DFT results

Formula & Space group & System & measured & Functional & Result \\
\hline
Ba3CaPd & Cm, no. 8 & gap: HSE06 & - & Meep, on r2SCAN & mask's difference in best focus between two pitches 18.9 nm; contrast of the mask's dense lines 96.3 % \\
Co3Sn7 & Im-3m & (111) surface, no spin & - & r2SCAN & surface energy 0.64 J/m² \\
Bi2Te2S & Pnma & - & Bi2Te2S (tetradymite, R-3m): density = 7.332 g/cm³ (natural mineral) & r2SCAN+rVV10 & density 7.51 g/cm³; energy above competing phases 60 meV/atom; cohesive energy 2.89 eV/atom \\
Sr2MnSbO6 (110) surface & I4/m, no. 87 & - & - & r2SCAN & surface energy 1.32 J/m² \\